Simulation summary

1. Bi3Sc2IrO9 (P-3): HSE06+D3 E_f -1.86 eV/atom
2. BaCe₂Ir₅ (R-3m), spin-unpolarized: r²SCAN E_f -0.60 eV/atom
3. Y₂Ge₂SCl (P4/nmm): r²SCAN E_f -1.54 eV/atom
4. Li₁₂Hf₅TiN₁₂ (P1): r2SCANh E_f -1.34 eV/atom
5. Sc3CO2 (P-3m1): r²SCAN E_f -2.48 eV/atom
6. Ta₃C₂S₂ (P3m1): r²SCAN E_f -0.90 eV/atom
7. PtGe₁₁O₂₄ (C2/c): r2SCANh E_f -1.69 eV/atom
8. LiGdOSe (P4/nmm): r²SCAN E_f -2.61 eV/atom